DFT results

When Gd at the Ca position in ilmenite-type calcium stannate (with 12.5% gadolinium) is calculated with GGA-PBEsol (remark: doubtful), the net spin moment of the cell is 6.963 μB and the largest spin moment on one atom is 6.806 μB.

When a neutral H interstitial in cubic Ca6ZrSe8 [Fm-3m] (30-atom simulation cell) is calculated with HSE (remark: doubtful), the net spin moment of the cell is 0.500 μB and the largest spin moment on one atom is 0.109 μB.

We ran HISS on Sr substituting for Y (site 2 of 2) in YPS [Pnma] (1 in 16) (remark: doubtful) and found that its net spin moment of the cell is 0.500 μB and its largest spin moment on one atom is 0.051 μB.

We ran r²SCAN on Na at the Ta position in orthorhombic Ta2O5 (tantala) [Cmmm] (site fraction 1/8) (remark: doubtful) and found that its net spin moment of the cell is 4 μB.

We ran HSE on Co at the Ni position (site 1 of 2) in rhombohedral SrNi4O8 [R-3m] (with 6.25% cobalt) and found that its net spin moment of the cell is 7 μB and its largest spin moment on one atom is 1.659 μB.

When Bi substituting for Sc in YScO2 [R-3m] (1 in 7) is calculated with TM (remark: doubtful), the net spin moment of the cell is 0.287 μB and the largest spin moment on one atom is 0.026 μB.

When Sb at the Bi position in double perovskite Bi2MnNiO6 [P21/c] (site fraction 1/8) is calculated with r²SCAN, the net spin moment of the cell is 20 μB and the largest spin moment on one atom is 2.737 μB.

When W at the Cu position in 3R β-CuCNS [R3m] (site fraction 1/8) is calculated with r²SCAN, the net spin moment of the cell is 1 μB and the largest spin moment on one atom is 0.202 μB.

We ran HSE on a neutral S-site vacancy (next to 2 Mo and 1 Ta) in orthorhombic ZrTa2MoS8 [Pmm2] (24-atom simulation cell) (remark: doubtful: the cells may be in different spin or electronic states, so their differences needn't come from the stated change) and found that its net spin moment of the cell is 0.003 μB and its largest spin moment on one atom is 0.130 μB.

When a neutral Al-site vacancy (site 4 of 6) in monoclinic Al6NP4As [Pm] (48-atom simulation cell) is calculated with MGGAC (remark: doubtful: the moment doesn't fit the electron count, so bands are partly filled on this k-mesh), the net spin moment of the cell is 1.962 μB and the largest spin moment on one atom is 0.321 μB.

When a neutral As-on-In antisite (site 3 of 7) in rhombohedral In7PAs4Sb2 [R3m] (42-atom simulation cell) is calculated with r2SCAN+rVV10, the net spin moment of the cell is 0.000 μB and the largest spin moment on one atom is 0.000 μB.

When Zn substituting for Cu in Rb2Cu2TiS4 [P42/mcm] (1 in 8) is calculated with r²SCAN, the net spin moment of the cell is 1 μB and the largest spin moment on one atom is 0.365 μB.

When Cd at the Ga position (site 1 of 4) in rhombohedral ordered Ga0.8Al0.2P0.6As0.4 [R3m] (site fraction 1/16) is calculated with SCAN+rVV10 (remark: doubtful: the moment doesn't fit the electron count, so bands are partly filled on this k-mesh), the net spin moment of the cell is 0.778 μB and the largest spin moment on one atom is 0.132 μB.

When Na at the Rb position in orthorhombic Rb2MnSe2 [Ibam] (site fraction 1/12) is calculated with r2SCAN+rVV10 (remark: not the ground state), the net spin moment of the cell is 30 μB and the largest spin moment on one atom is 4.462 μB.

We ran GGA-PBEsol on Ti substituting for Sc in ScGeTaO6 [P42nm] (1 in 4) and found that its net spin moment of the cell is 0.996 μB and its largest spin moment on one atom is 0.423 μB.

We ran GGA-PBEsol on Sb substituting for Ni (site 1 of 2) in CsNiF3 [R3m] (1 in 6) (remark: doubtful: the moment doesn't fit the electron count, so bands are partly filled on this k-mesh) and found that its net spin moment of the cell is 1.996 μB and its largest spin moment on one atom is 1.643 μB.